{"formula": "CuAu-ordered copper aluminum selenide", "case": "ε_[110] = +1.6%, uniaxial", "xc": "rVV10", "calculated smallest direct gap [eV]": 0.727, "lab value": "unstrained CuAlSe2 (I-42d): band gap 2.7 eV"}
{"formula": "ordered Sc0.625Ga0.375N", "sg": "Pmmm, no. 47", "case": "keeping the Sc5In3N8 lattice", "xc": "GW (G0W0 from HSE06)", "calculated smallest direct gap [eV]": 1.940}